## ZrPt₂Si₂ in P4/nmm, neutral zirconium antisite on the platinum site (Zr_Pt) (5-fold site), 40-atom cell, from the pure elements
MACE-MPA-0 (machine-learned potential) results
remark: doubtful
formation energy: 2.49 eV

## Sr3Cu2In4 in C2/m, (110) surface, 12.9 Å film
AM05 results
remark: doubtful: the cells may differ in a second way, such as a distortion that only some of them made, so their differences needn't come from the stated change
density of states within about 0.2 eV of the Fermi level: 0.714 states/eV per atom

## (100) Cu₂SnTe₃ surface in Imm2, 4.3 Å film
LDA results
electron affinity: 4.44 eV

## (100) Nb₂WSi₂ surface in P4/mbm, 6.6 Å film
WC results
remark: doubtful: it includes the strain energy of another functional's geometry
surface energy: 2.69 J/m²

## Sr₄Mg₃Zn₂ in C2/m
r²SCAN+rVV10 results
volume: 32.8 Å³ per atom

## Al5P4Sb in I-4, neutral Al-on-Sb antisite, 40-atom cell
rev-vdW-DF2 results
calculated gap between filled and empty levels: 0.192 eV

## (101̄0) Ta₂Nb surface in P3̄m1, 16.1 Å film
PET-MAD-S 1.6 (machine-learned potential) results
surface energy: 2.87 J/m²

## HfZrN2 in P-6m2, W substituting for Zr, 1 in 9
mBEEF results
remark: doubtful: it includes the strain energy of another functional's geometry
substitution energy: 3.81 eV

## CsYbI3 in Pnma, (001) surface, 16.6 Å film
PBEsol results
remark: doubtful
calculated band gap: 0.93 eV

## ScGeBiTe₄, chlorine atom occupying a tellurium lattice site (Cl_Te) (next to 3 Bi) in a sheet, 1 in 16
r2SCAN results
lattice constant a: 4.252 Å
height between the outermost atoms: 10.78 Å
mean distance from the doped site to its 3 nearest neighbours: 3.027 Å
change in area per atom: -0.781 %

## ordered Ta₅Ge₂.₅Si₀.₅ in F222, neutral germanium monovacancy (V_Ge) (10-fold site), 32-atom cell, from the pure elements
PET-OMAD-S (machine-learned potential) results
formation energy: 3.74 eV

## CuAl2-type FeSn₂
r2SCAN results
remark: not the ground state
formation energy: 0.14 eV per atom

## Sc₆AlSn in P4/mmm, neutral tin monovacancy (V_Sn), 32-atom cell
r2SCAN results
density of states within about 0.4 eV of the Fermi level: 1.470 states/eV per atom

## Hf₂Sn₂S₅Se₃ in Pm, arsenic atom occupying a sulfur lattice site (As_S) (site 2 of 5), 1 in 10
rVV10 results
substitution energy: 2.68 eV

## CoNi4Cu3 in P2/m
r2SCAN results
lattice constant a: 4.316 Å
lattice constant b: 2.470 Å
lattice constant c: 8.164 Å

## Nb₃Ru₄Cu in I4/mmm
HISS results
density of states within about 0.2 eV of the Fermi level: 0.156 states/eV per atom